Calculated properties

We ran HSE06+D3 on AsNS₂F₆ (No. 12) (at 8 GPa) (remark: doubtful: two programs disagree under rev-vdW-DF2) and found that its minimum distance from As to its nearest neighbors is 1.731 Å and its longest As–neighbour distance in the first coordination sphere is 1.731 Å.